DFT results

We ran RPBE//rev-vdW-DF2 on the surface reaction NO_ads → N_ads + O_ads on the Si termination of IrSi(011) (cell parameters b < a < c) and found that its activation barrier from the adsorbed reactant is 0.44 eV. We ran optB88-vdW//rev-vdW-DF2 on the reaction Al(C2H5)(Cp)* → Al(C2H5)* + (Cp)* on Al-terminated Al3Ti(110) (remark: the same calculation in rev-vdW-DF2 missed its lab check; the saddle has no imaginary mode on a rigid slab) and found that its activation barrier from the adsorbed reactant is 0.17 eV. When the surface reaction cyclo[CH(SiI2)CHCHCHCH](ads) → cyclo[CH(SiI)CHCHCHCH](ads) + I(ads) on MnP-type RhSi(011) (Si termination, b < a < c setting) is calculated with rev-vdW-DF2 (remark: this method missed its lab check), the activation barrier from the adsorbed reactant is 0.22 eV. We ran RPBE//rev-vdW-DF2 on the splitting of surface-bound Ta(CH3O)3(NH3) into surface-bound Ta(CH3O)2(NH3) and CH3O on the nitrogen-terminated (10-11) face of the epsilon phase of TaN and found that its activation barrier from the adsorbed reactant is 0.03 eV. When the dissociation of adsorbed SiFI into adsorbed SiI and adsorbed F on the Ru/Si-terminated (110) surface of CsCl-type RuSi is calculated with r²SCAN+rVV10//rev-vdW-DF2 (remark: the same calculation in rev-vdW-DF2 missed its lab check), the activation barrier from the adsorbed reactant is 0.83 eV. When CCO(a) → C2(a) + O(a) on the Mo(321) facet is calculated with optB88-vdW//rev-vdW-DF2 (remark: the same calculation in rev-vdW-DF2 missed its lab check), the activation barrier from the adsorbed reactant is 0.26 eV. We ran r²SCAN+rVV10//rev-vdW-DF2 on N<sub>2</sub>H<sub>4</sub>(a) → 2 NH<sub>2</sub>(a) over Ir(211) (remark: the same calculation in rev-vdW-DF2 missed its lab check) and found that its activation barrier from the adsorbed reactant is 0.28 eV and its energy of the transition state relative to the gas-phase reactant is -2.06 eV. We ran RPBE//rev-vdW-DF2 on scission of surface-bound Si(CH3)3 into surface-bound Si(CH3)2 and CH3 on Ru(0001) and found that its activation barrier from the adsorbed reactant is 0.22 eV. When bond scission in CNH2* to give NH2* and a carbon adatom on Rh(111) with a pre-existing carbon adlayer of 4.0 atoms per nm² (surface cell area 1.01 nm²) is calculated with rev-vdW-DF2 (remark: this method missed its lab check on clean surfaces' barriers; the layer rearranges into a higher form than its reference, and a lower one may exist), the activation barrier from the adsorbed reactant is 2.00 eV, the reverse activation barrier from the separately adsorbed products is 1.07 eV and the energy of the transition state less that on the clean surface, both relative to the gas is 0.42 eV. We ran RPBE//rev-vdW-DF2 on SiF2CH3* → CH3* + SiF2* on Si-terminated NiSi2(111) and found that its activation barrier from the adsorbed reactant is 1.75 eV. We ran optB88-vdW//rev-vdW-DF2 on the reaction Al(CH3)Br2(a) → Al(CH3)Br(a) + Br(a) on Al-terminated γ-TiAl(110) (remark: the same calculation in rev-vdW-DF2 missed its lab check) and found that its activation barrier from the adsorbed reactant is 0.12 eV and its energy of the transition state relative to the gas-phase reactant is -1.68 eV. When the reaction Ni(iPr-dad)2* → Ni(CH3CH(CH3)NCHCHNC(CH3)CH3)(iPr-dad)* + H* on Al/Ni-terminated NiAl(110) (iPr-dad: 1,4-diisopropyl-1,4-diazabutadiene) is calculated with rev-vdW-DF2 (remark: this method missed its lab check), the activation barrier from the adsorbed reactant is 0.62 eV and the energy of the transition state relative to the gas-phase reactant is -0.55 eV. We ran rev-vdW-DF2 on Al(CH3)3Cl* → Al(CH3)2Cl* + CH3* on Al-terminated RuAl(100) (remark: this method missed its lab check; an adsorbate has partly split; only an estimate, as no saddle converged) and found that its activation barrier from the adsorbed reactant is 0.41 eV. When W(CH3)3(ads) → W(CH3)2(ads) + CH3(ads) on Si-terminated t-WSi2(112) is calculated with rev-vdW-DF2 (remark: this method missed its lab check; the saddle has no imaginary mode on a rigid slab; further bonds break past the saddle), the activation barrier from the adsorbed reactant is 0.21 eV. We ran rev-vdW-DF2 on the reaction Ti(NH3)CpCl2* → Ti(HCl)(NH2)CpCl* on N/Ti-terminated TiN(100) (remark: this method missed its lab check; only an estimate, as no saddle converged) and found that its activation barrier from the adsorbed reactant is 2.72 eV. We ran rev-vdW-DF2 on the elementary step CF3CHCHC(CF3)O* + * → CF3CCHC(CF3)O* + H* on θ-CuAl2(001) with Al termination (remark: this method missed its lab check) and found that its activation barrier from the adsorbed reactant is 1.45 eV and its energy of the transition state relative to the gas-phase reactant is -1.84 eV.